Mo2 Nb1 O6 in P42/mnm, no. 136, (100) in-plane biaxial strain of -1.5% | r²SCAN | c 8.411 Å | mass density 6.242 g cm⁻³ | nearest-neighbor distance averaged over all atoms 1.976 Å | minimum first-shell distance around O 1.938 Å | distance from O to its farthest first-shell neighbor 2.103 Å | strain perpendicular to the (100) plane 1.766 %
TaPtGe in P21/m | HSE | electronic DOS in a window of about ±0.2 eV centered on the Fermi energy 0.276 states/eV per atom | G_H 82.95 GPa | VRH Young's modulus 218.8 GPa | Poisson's ratio ν_H in the Hill approximation 0.319 | speed of sound (longitudinal, polycrystalline) 4.493 km/s | transverse wave speed c_T in a polycrystalline solid 2.317 km/s
Pd2 Zn3 in P-3m1, no. 164, (0001) in-plane biaxial strain of +3% | GGA-PBEsol | electronic DOS in a window of about ±0.2 eV centered on the Fermi energy 0.366 states/eV per atom | strain energy per atom 16.06 meV per atom | half-trace of the in-plane stress tensor (compression negative) 5.826 GPa
O4 Ru1 in C2/c, no. 15, under biaxial strain of +2% in the (001) plane, other dimensions fixed | r2SCAN+D3(BJ) | theoretical minimum direct band gap 2.683 eV
Ca2 Ge3 In1 Ir4 in P-4m2, no. 115, -3.6% strain along the [001] axis, no transverse cell relaxation | OFR2 (remark: doubtful) | electronic DOS in a window of about ±0.2 eV centered on the Fermi energy 0.427 states/eV per atom
Cs2Ca2PAs in P4mm | HSE | theoretical minimum direct band gap 2.582 eV | median ħω of optical transitions 4.647 eV
Al4 In2 P3 Sb3 in P3m1, no. 156 | r2SCAN+D4 (remark: doubtful: it includes the strain energy of another functional's geometry) | ΔH_f -0.33 eV atom⁻¹
Ca2 O10 Sb2 U1 in C2/m, no. 12 | r2SCAN+D3(BJ) | ΔH_f -2.44 eV atom⁻¹